RbKBaSnI6 in R3 by HSE06 => aggregate shear-wave velocity V_S 1.062 km/s, Θ_D (elastic) 96.14 K
WPt₂Al in P4/mmm, No. 123 by PET-OMAD-S (machine-learned potential) => bulk modulus B_0 245 GPa